Co4Hf3P4 (Immm) by r²SCAN → average Bader volume of Hf 12.1 Å^3, average Bader volume of Co 10.9 Å^3, average Bader volume of P 15.8 Å^3
FeCu2GeTe4 (I-42m) by r2SCAN+rVV10 → ab-plane effective electron mass 0.65 m_e, electron effective mass along c 7.0 m_e
La9B3C6I5 (Pmmn) by r²SCAN → average Bader volume of La 23.8 Å^3, average Bader volume of B 7.8 Å^3, average Bader volume of C 19.0 Å^3, average Bader volume of I 41.8 Å^3
Ti2VGe2 (P4/mbm) by r²SCAN → volume per atom 15.4 Å³ per atom
CIF3 (Cmce) by r2SCAN+rVV10 shifted to the HSE06 gap → direct absorption onset at α = 1 μm⁻¹ 4.99 eV, theoretical offset of the absorption onset above the band gap 0.39 eV, direct absorption onset at α = 10 μm⁻¹ 5.08 eV, direct optical absorption coefficient α at λ = 589 nm 0.00 per μm, theoretical maximum power conversion efficiency of a 0.5 μm thick solar cell from direct absorption 0.0 %
CaAgTl2Br5 (Cmc21) by r2SCAN with spin–orbit coupling → band gap Eg including spin-orbit coupling (r2SCAN) 2.82 eV
MgLa6Ge2Se14 (P3) by r2SCAN+rVV10 → stiffness coefficient c11 93.6 GPa, stiffness coefficient c12 34.7 GPa, stiffness coefficient c13 42.3 GPa, stiffness coefficient c33 89.5 GPa, stiffness coefficient c44 33.9 GPa, stiffness coefficient c14 -1.4 GPa
AlNi2Sc3 (Fd-3m) by r²SCAN → reflectance at a wavelength of 450 nm 51 %, reflectance at a wavelength of 550 nm 55 %, reflectance at a wavelength of 633 nm 59 %, reflectance at a wavelength of 650 nm 60 %
C12H12ClFN2O3 (P-1) by r2SCAN+rVV10 → electric field gradient Vzz at Cl 35.4 ×10²¹ V/m², EFG asymmetry parameter η at the Cl site 0.03, magnitude of the Cl quadrupole coupling constant 69.9 MHz, max. NQR freq. (Cl) 34.9 MHz, electric field gradient Vzz at F 27.3 ×10²¹ V/m², EFG asymmetry parameter η at the F site 0.13
NbZrGe (P4/nmm) by r²SCAN → Fermi-level DOS projected onto Zr 4d orbitals (per eV per Zr atom) 0.57, Fermi-level DOS projected onto Nb 4d orbitals (per eV per Nb atom) 0.55, Fermi-level DOS projected onto Ge 4s orbitals (per eV per Ge atom) 0.005, Fermi-level DOS projected onto Ge 4p orbitals (per eV per Ge atom) 0.071
CuSrTl2Cl5 (Cmc21) by r2SCAN+rVV10 → energy above the hull (EAH) 43 meV per atom, atomization energy per atom 3.55 eV atom⁻¹, density 4.99 g/cm3, formation energy E_f calculated with spin–orbit coupling (SOC) -1.583 eV atom⁻¹
Sn3AsS2 (I4/mmm) by r²SCAN → enthalpy of formation -0.27 eV atom⁻¹
In2Ir2RhY3Ge (Amm2) by r²SCAN → DOS at EF 0.62 per eV per atom
K3GdB2O6 (Pnnm), 155Gd nuclear gamma resonance (NGR) spectrum by r²SCAN → Gd isomer shift relative to the SmPd3 source 0.53 mm/s, Gd quadrupole interaction eQV_zz 0.64 mm/s, electric field gradient Vzz at Gd 1.46 ×10²¹ V/m², EFG asymmetry parameter η at the Gd site 0.73
Tm2O2CN2 (P-3m1) by r²SCAN → electric field gradient Vzz at C -4.26 ×10²¹ V/m², EFG asymmetry parameter η at the C site 0.00, electric field gradient Vzz at O -0.75 ×10²¹ V/m², EFG asymmetry parameter η at the O site 0.00, magnitude of the O quadrupole coupling constant 0.466 MHz, max. NQR freq. (O) 0.140 MHz
NbCoBa2O6 (I4/mmm) by r2SCAN+U → conduction-band effective mass 3.60 m_e